DFT results

When the band of the O-H stretch of weakly hydrogen-bonded OH bonded to Si (the 3rd highest in wavenumber of 3 such; one mode per cell) at the reacting site after the step O-H* + HfCp2Cl2 → O-Hf(C5H5)2Cl* + HCl on OH-terminated α-cristobalite SiO₂(101) with 4.9 single Si-OH groups per nm² (cell area 1.6 nm²) is calculated with DFT-PBEsol (remark: not checked against measurements; the product may have lower forms; rough, from few k-points), the infrared intensity (per cell, summed over both in-plane directions) is 490 km/mol.
We ran DFT-PBEsol on the band of the Si-H stretch of SiH bonded to Ge and two Si (one mode per cell) beside the reacting site before the step SiH4(g) → SiH3* + H* (at two bonded surface atoms (bare Ge and bare Ge)) on Si(110) covered with hydrogen except at the reacting site (cell area 1.3 nm²) (remark: not checked against measurements) and found that its infrared intensity (per cell, field normal to the surface) is 8.6 km/mol.
When the band of the bend of CH bonded to two C and Ru (the 6th highest in wavenumber of 7 such; 2 modes per cell) at the reacting site after the step Ru(chd)(CO)3 → Ru(chd)(CO)2* + CO (chd = 1,3-cyclohexadiene) on β-Si3N4(0001) with 6.0 NH2 and 6.0 NH per nm² (1.5 nm² cell) is calculated with rev-vdW-DF2 (remark: not checked against measurements; the product may have lower forms), the infrared intensity (per cell, field normal to the surface) is 1.5 km/mol.